{"formula": "BaPbHf₂O₆", "sg": "P4/mmm", "xc": "DFT (PBEsol)", "E_form [eV per atom]": -3.08}
{"formula": "polar orthorhombic zirconia (100)", "case": "slab thickness = 10.6 Å", "xc": "HSE06 hybrid DFT", "remark": "doubtful: the cells may differ in a second way, such as a distortion that only some of them made, so their differences needn't come from the stated change", "E_vac − E_VBM [eV]": 8.14}